Calculated properties

Within DD-r²SCAN, substitutional Hg on the Si site (Hg_Si) in α-quartz silica (most favourable atomic arrangement for each defect charge) (remark: a doubtful state; depends on the cell's size; not checked against measurements) is found to have a lowest principal elastic dipole moment at charge 0 (positive sign: defect expands the lattice) of -8.3 eV, an intermediate eigenvalue of the elastic dipole tensor in charge state 0 (positive for lattice expansion) of 12.1 eV and a largest eigenvalue of the defect force-dipole tensor at charge 0 (positive when the defect expands the lattice) of 23.3 eV.